DFT results

Task: estimate the r2SCAN result for a complex of an Al atom occupying a Ga lattice site and interstitial Be (Al_Ga–Be_i) in wurtzite gallium mononitride (No. 186) (charge +2, Cs symmetry, local vibrational mode: the highest of 10 found about its light atoms) (remark: further local modes may be missing).
Answer: isotope shift of the harmonic wavenumber (¹⁵N in place of ¹⁴N at an N 1.67 Å from the defect's Be) -3.7 cm-1